Simulation summary

formula & space group & theory & energy of mixing from HfO2 and ZrO2 in the P21/c structure [meV/atom] \\
\hline
HfZrO4 & Pc & PBE & 0.922 \\